- CsK3Na4Se2Te2 in I4mm: PET-OMat-S (machine-learned potential) ΔH_f -1.0 eV per atom
- CMg2Y6 in #12, (001) surface plane, 5.7 Å thick: DFT (PBEsol) E_vac − E_F 3.6 eV
- YAu2Al2 in I4/mmm, neutral Y vacancy, 25-atom cell, from the pure elements: hybrid DFT (HSE06) (remark: doubtful: it includes the strain energy of another functional's geometry) defect formation enthalpy ΔH_f 4.1 eV
- C2SiV3 in #194, neutral C vacancy defect, 48 atoms per supercell, pure elements as reference: DFT (r2SCAN) defect formation enthalpy ΔH_f 0.9 eV
- GaIn3SSe3, sheet: DFT (PBEsol) theoretical max. energy gap near E_F 1.665 eV, theoretical HOMO-LUMO gap 1.665 eV
- N7Sc5Y2 in #71: hybrid DFT (HSE06) theoretical max. energy gap near E_F 0.937 eV, theoretical HOMO-LUMO gap 0.937 eV
- NbS5TeW2, neutral W vacancy defect (next to 4 S and 2 Te) in a sheet, 27-atom supercell: HISS+SOC (remark: doubtful) E_vac − E_F 5.5 eV
- AgNiSc2 in #123: DFT (r2SCAN) a-axis lattice constant 3.214 Å, lattice parameter c 6.869 Å
- Au2CaZn5 in #71, neutral interstitial C atom, 24-atom supercell: vdW-DF3-opt2 electronic density of states near the Fermi level (within about 0.4 eV) 0.334 states/eV per atom
- 2H-WS2 in P63/mmc, Er substituting for W, 1 in 8: rVV10 ΔE_sub 1.0 eV
- tantalum disilicide in #153, Ta-site Mn, substituted fraction x = 1/9: hybrid DFT (HSE06) ΔE_sub 3.3 eV
- Ag4AlAu5 in #123, Al-site Pb, substituted fraction x = 1/4: DFT (r2SCAN) ΔE_sub 2.5 eV
- CdSnBi2 in I-42d: r²SCAN+SOC (remark: doubtful: it includes the strain energy of another functional's geometry) ΔH_f 0.0 eV per atom
- Ag4AuIn in #65, (100) surface plane, 4.1 Å thick: BEEF-vdW (remark: doubtful: the k-mesh, or the interpolation on it, may be too coarse) E_vac − E_F 4.4 eV
- SrCuGe in P63/mmc, neutral Sr interstitial, 24-atom cell: PBEsol+D3 electronic density of states near the Fermi level (within about 0.4 eV) 0.466 states/eV per atom
- MgS4SeZn4 in #44, (100) surface plane, 3.9 Å thick: HSEsol theoretical band gap E_g 3.7 eV
- AsIn8P6Sb in #38, neutral In vacancy defect (next to 4 P), 32 atoms per supercell, pure elements as reference: MACE-MPA-0 (machine-learned potential) defect formation enthalpy ΔH_f 2.6 eV
- gadolinium stannate in #227, O-site Si (next to 4 Gd), substituted fraction x = 1/28: DFT (r2SCAN) total spin magnetic moment of the cell 58 μB, maximum spin magnetic moment on a single atom 6.934 μB
- Pt2RhSc in #123, Sc-site Mg, substituted fraction x = 1/8: LDA (VWN) electronic density of states near the Fermi level (within about 0.4 eV) 0.819 states/eV per atom
- Sc3Co2Ga in P4/mmm, neutral Sc-on-Ga antisite, 24-atom cell: hybrid DFT (HSE06) (remark: doubtful) total spin magnetic moment of the cell 5.355 μB
- Au2In, (101) film, thickness ~9 Å, Bi replacing the outermost In atoms: DFT (PBEsol) electronic density of states near the Fermi level (within about 0.2 eV) 0.397 states/eV per atom
- CaNi4B in P6/mmm, Al substituting for B, 1 in 6: DFT (PBEsol) ΔE_sub 1.2 eV
- Cu3TiZn4 in #123: BEEF-vdW electronic density of states near the Fermi level (within about 0.4 eV) 0.492 states/eV per atom
- CdSe2Te2Zn3 in #8, (010) surface plane, 6.3 Å thick: HISS theoretical minimum direct band gap 3.122 eV